| Formula | Symmetry | System | Functional | Remark | Result |
|---|---|---|---|---|---|
| cubic Ti6ZnBi | #200 | Bi-site Sb, site fraction 1/4 | r2SCAN+SOC | - | substitution energy E_sub -1.28 eV |
| SrAuP | Pmmm | Te substituting for P, 25% Te | r²SCAN | - | average DOS within approximately ±0.4 eV of the Fermi level 0.297 states/eV per atom |
| In4Al3P3As4 | Cm | Ge substituting for Al (site 2 of 3), 1 in 9 | LDA | doubtful | cell spin magnetic moment 0.000 μB; max. atomic spin moment m_s 0.000 μB |
| ZrNb2Te6 | C2/m | sheet, 1 layer | r2SCAN+D3(BJ) | doubtful: the cells may differ in a second way, such as a distortion that only some of them made, so their differences needn't come from the stated change | average DOS within approximately ±0.2 eV of the Fermi level 0.705 states/eV per atom |
| hexagonal YH3O3 | P63/m | (0001) surface, 8.7 Å film | r²SCAN | - | ionization potential (IP) 5.63 eV |
| Zr2AgS4 | Fd-3m | - | r²SCAN | - | lattice parameter a 10.72 Å |
| rhombohedral NpO2F2 | #166 | two-dimensional (2D) nanosheet, 1 ML | HSE06+D3(BJ) | - | ionization potential (IP) 9.64 eV |
| hexagonal Ta4AlC3 | #194 | Al-site Ag, 16.7% Ag doping | r²SCAN | - | average DOS within approximately ±0.4 eV of the Fermi level 0.250 states/eV per atom |
| Sb2Te2Se3 | C2/m | - | rev-vdW-DF2 | doubtful | lattice parameter a 13.19 Å; unit-cell parameter b 3.985 Å; unit cell dimension c 8.506 Å; β (conventional cell) 104.5 deg; mean Se–neighbor distance (2 nearest neighbors) 2.757 Å |
| orthorhombic Rb2AsP2 | #69 | As-site Sn, site fraction 1/6 | HSE06 | doubtful: the run may have ended in a false, metastable or unconverged electronic or spin state | calculated width of the largest electronic gap close to E_F 1.035 eV; calculated energy of the lowest unoccupied state relative to the highest occupied state 0.000 eV; cell spin magnetic moment 0.250 μB; max. atomic spin moment m_s 0.027 μB |
| hexagonal W3MoC4(11-20) surface | #187 | 7.2 Å thick film | PET-OMAD-S (machine-learned potential) | - | γ_surf 3.92 J/m² |
| monoclinic Sn4GeS5Se5 | #8 | two-dimensional (2D) nanosheet, 1 ML | HISS+SOC | doubtful | E_vac − E_CBM 5.44 eV |